At the AM05 level, Zr3VIn2C2 in P3m1 shows a density of states within about 0.2 eV of the Fermi level of 0.399 states/eV per atom. At the HSE12 level, Cu2NiAl3 in P4/mmm shows a density of states within about 0.2 eV of the Fermi level of 0.138 states/eV per atom. At the r2SCAN level, cadmium niobium fluoride (CdNbF6) in Fm-3m, No. 225 (constrained to the PbNbF6 lattice) (remark: doubtful: two programs disagree under PBEsol) shows a density of states within about 0.2 eV of the Fermi level of 1.987 states/eV per atom. According to MS2, MoIr3 in P63/mmc (-1% biaxial strain in the (0001) plane) (remark: doubtful: the average over energy may be far from the value at the Fermi level itself, and can even change the other way) has a density of states within about 0.2 eV of the Fermi level of 0.571 states/eV per atom. At the r2SCAN level, YPd4Cu2Ga intermetallic in R-3m, No. 166 shows a density of states within about 0.2 eV of the Fermi level of 0.422 states/eV per atom. At the LDA level, Al3NbMo4 intermetallic in P4/mmm, No. 123 ((100) biaxial strain, ε = -0.5%) shows a density of states within about 0.2 eV of the Fermi level of 0.589 states/eV per atom. According to r2SCAN+D3(BJ), chromium iridium telluride (CrIrTe) in Cmcm, No. 63 (at 6 GPa) has a density of states within about 0.2 eV of the Fermi level of 0.376 states/eV per atom. According to rSCAN, TiWNiAl5 intermetallic in P2, No. 3 (-1.5% uniaxial strain parallel to [010]) has a density of states within about 0.2 eV of the Fermi level of 0.552 states/eV per atom. At the r2SCAN level, Cu4Ag3Sn3 intermetallic in P3m1, No. 156 ((0001) biaxial strain, ε = -4.5%) shows a density of states within about 0.2 eV of the Fermi level of 0.347 states/eV per atom, an energy relative to the unstrained cell of 26.49 meV/atom and a mean in-plane stress, positive in tension of -5.189 GPa. At the HSE06 level, HfTi3C3Si in R3m, No. 160 shows a density of states within about 0.2 eV of the Fermi level of 0.239 states/eV per atom. At the HSE06 level, mercury silver antimonide (Hg2AgSb) in Amm2, No. 38 shows a density of states within about 0.2 eV of the Fermi level of 0.112 states/eV per atom. According to optB86b-vdW, Nb4Mo3Ni2 intermetallic in P-3m1, No. 164 (ε = -2.25% along [1-100], all other strain components zero) has a density of states within about 0.2 eV of the Fermi level of 1.087 states/eV per atom. At the GFN1-xTB (tight binding) level, InB3P3As in Cm, No. 8 ((001) biaxial strain, ε = -0.5%) shows a density of states within about 0.2 eV of the Fermi level of 0.039 states/eV per atom. According to WC, AuAg intermetallic in P2_1/m, No. 11 has a density of states within about 0.2 eV of the Fermi level of 0.259 states/eV per atom and a mean Fermi velocity of 11.61 10⁵ m/s. According to r2SCAN, Ag7Sn2 intermetallic in P-3m1, No. 164 has a density of states within about 0.2 eV of the Fermi level of 0.223 states/eV per atom. At the r2SCAN level, La5CoSn intermetallic in P4/mmm, No. 123 ((001) biaxial strain, ε = -3.6%) (remark: doubtful) shows a density of states within about 0.2 eV of the Fermi level of 1.067 states/eV per atom.